Simulation summary

Task: estimate the PBEsol result for PbS2 (Pnma).
Answer: formation energy from the elements -0.27 eV per atom

Task: estimate the PET-OMat-S (machine-learned potential) result for Ir4 P3 Sr1 (P4/mmm).
Answer: formation energy from the elements -0.67 eV per atom

Task: estimate the rev-vdW-DF2 result for Fe1 Ge1 Ru1 Ti1 (F4̄3m).
Answer: formation energy from the elements -0.58 eV per atom

Task: estimate the PET-OMat-S (machine-learned potential) result for As3 Ga5 N1 P1 (R3m).
Answer: formation energy from the elements -0.20 eV per atom

Q: What does PBEsol give for Au5 Co1 (P4/mmm)?
A: The formation energy from the elements is 0.09 eV per atom.

Q: What does RPA@PBEsol give for V2Cu (P-3m1) (remark: doubtful: it includes the strain energy of another functional's geometry)?
A: The formation energy from the elements is 0.17 eV per atom.

Task: estimate the PET-OMat-S (machine-learned potential) result for Ta7Cu6 (R-3m).
Answer: formation energy from the elements 0.02 eV per atom

Task: estimate the PBEsol result for Hf4 Ru3 Zn1 (P4/mmm).
Answer: formation energy from the elements -0.62 eV per atom

Task: estimate the MS2 result for C1 Ge6 Sn5 (P3m1).
Answer: formation energy from the elements 0.37 eV per atom

Task: estimate the PBEsol result for Ca1 Cu4 Y1 (F4̄3m).
Answer: formation energy from the elements -0.11 eV per atom

Q: What does LDA give for ordered Sc₀.₆In₀.₄N (Immm) (remark: doubtful: it includes the strain energy of another functional's geometry)?
A: The formation energy from the elements is -1.55 eV per atom.

Q: What does HSE06 give for Ag6 Al1 Mg5 (Immm)?
A: The formation energy from the elements is -0.22 eV per atom.